First-principles data

LaPdZn (space group Pnma) | DFT (r2SCAN) | largest Zn–ligand distance in the first coordination shell: 2.771 Å
orthorhombic Cd6 Mg2 Sr1 (space group Immm) | hybrid DFT (HSE06) | formation energy: -0.14 eV/atom
triclinic O2 S2 Sb4 Se1 Te1 (space group P1) | rev-vdW-DF2 | average volume per atom: 23.7 A^3/atom
tetragonal Fe1 Ga3 (space group P4<sub>2</sub>/mnm), +0.75% uniaxial deformation along [100] | DFT (PBEsol) | effective mass of electrons: 0.90 m0
tetragonal Cr1 Ni3 (space group I4/mmm) | hybrid DFT (HSE06) | total magnetic moment per atom: 0.52 μB per atom
monoclinic In1 Sb1 Se2 (space group C2/c) | DFT (r2SCAN) | theoretical E<sub>gap</sub>: 0.00 eV
tetragonal Ag2 Li1 Sb1 Se4 (space group I-42m) | WC (remark: without LO-TO splitting) | highest optical phonon frequency at Γ: 328 cm⁻¹
monoclinic Pt1 S1 Se3 Zr1 (space group Cm) | rev-vdW-DF2 | effective mass of electrons: 0.47 m0
cubic In1 Pt1 Ti6 (space group Pm-3) | SCAN+rVV10 | theoretical E<sub>gap</sub>: 0.00 eV
IrSnS4 (space group P2/m) | MS0 (remark: doubtful: it includes the strain energy of another functional's geometry) | formation energy: -0.30 eV/atom
tetragonal O4 U1 Y1 (space group P4/mmm), (001) in-plane biaxial strain of +0.8% | hybrid DFT (HSE06) | largest local magnetic moment (spin contribution): 0.988 μB
WMn2 (space group Fd-3m) | DFT (r2SCAN) | density of states N(E) averaged over approximately E<sub>F</sub> ± 0.2 eV: 1.119 states/eV per atom